Simulation summary

Q: What does r2SCAN give for Sc–Si vacancy pair in scandium monosilicide (space group No. 63) (remark: not checked against measurements; a lower path may exist; uses lower magnetic states in which it wasn't relaxed)?
A: The migration volume (along b) is 4.0 Å³, the Vineyard attempt frequency (along b) is 11 THz and the magnitude of the saddle's imaginary frequency (along b) is 3.1 THz.

Q: What does r2SCAN give for Ta-Si divacancy in Ta2Si (space group I4/mcm) (remark: not checked against measurements)?
A: The migration volume (in the basal plane) is -1.2 Å³, the Vineyard attempt frequency (in the basal plane) is 80 THz and the magnitude of the saddle's imaginary frequency (in the basal plane) is 3.7 THz.

Task: estimate the r2SCAN result for Pd–Si vacancy pair in dipalladium silicide (space group No. 189) (remark: not checked against measurements; a lower path may exist; may depend on the cell's size; the crystal distorts easily, so it may depend on the cell).
Answer: migration volume (along c) 1.8 Å³ and magnitude of the saddle's imaginary frequency (along c) 1.1 THz

Q: What does r2SCAN give for a Si self-interstitial (Siᵢ) in titanium disilicide (space group No. 70) (cell axes in order of increasing length a, b, c) (remark: not checked against measurements)?
A: The migration volume (along b) is 0.8 Å³, the Vineyard attempt frequency (along b) is 3.0 THz and the magnitude of the saddle's imaginary frequency (along b) is 2.6 THz.

Task: estimate the r2SCAN result for a Mo self-interstitial (Moᵢ) in Mo₃Al intermetallic (space group No. 223) (remark: not checked against measurements).
Answer: migration volume 0.4 Å³, Vineyard attempt frequency 1.9 THz and magnitude of the saddle's imaginary frequency 2.4 THz

Q: What does r2SCAN give for an Al-site vacancy (V_Al) in Al₂Sc intermetallic (space group No. 227) (remark: not checked against measurements)?
A: The migration volume is 1.0 Å³, the Vineyard attempt frequency is 6.7 THz and the magnitude of the saddle's imaginary frequency is 3.6 THz.

Task: estimate the r2SCAN result for Si_Ni-V_Ni pair in dinickel silicide (space group No. 62) (remark: not checked against measurements).
Answer: migration volume (along b) 5.5 Å³, Vineyard attempt frequency (along b) 0.66 THz and magnitude of the saddle's imaginary frequency (along b) 2.8 THz

Task: estimate the r2SCAN result for interstitial Al in Zr4Al3 (space group P6/mmm) (remark: not checked against measurements; a lower path may exist).
Answer: migration volume (along c) 1.5 Å³, Vineyard attempt frequency (along c) 26 THz and magnitude of the saddle's imaginary frequency (along c) 2.9 THz